First-principles data

PBE run on ordered Ga0.5Al0.5P (space group P-4m2) (remark: without LO-TO splitting) finished: top optical phonon = 423 cm-1
LDA run on B2 MgAg finished: elastic constant C44 = 60.20 GPa, Poisson's ratio (Hill average) = 0.318, longitudinal speed of sound in a polycrystal = 4.441 km/s, transverse speed of sound in a polycrystal = 2.296 km/s, elastic Debye temperature = 297.7 K; vs observed: C44 = 49.4 GPa (beta', single crystal, 200 K)